Simulation summary

| Formula | System | Method | Remark | Initial-state O 1s core-level binding energy shift relative to the O average in the defect-free film [eV] | Initial-state O 1s core-level shift (CLS) from the same atom's binding energy in the pristine structure [eV] |
|---|---|---|---|---|---|
| amorphous InGaZnO_x (In/Ga/Zn molar ratio 1/4/1) | O atom (bonded to 2 In, 1 Ga and 1 Zn; to 1 In, 1 Ga and 1 Zn without the defect; 3.90 Å from the defect) at an O vacancy holding one H (charge -1; as H on metal; the missing O was bonded to 2 Ga; nearest metals Ga at 1.9 Å, Ga at 2.3 Å, Zn at 2.6 Å, Ga at 2.9 Å and Zn at 3.0 Å) | r2SCAN meta-GGA | not checked against measurements; a learned potential made the glass; metals trap two of the electrons, and in HSE06 such forms are almost never as stable as charge +1; without the cell's charged background, about 0.2 eV higher per unit of positive charge; with the core hole its sign may differ | -0.01 | -0.04 |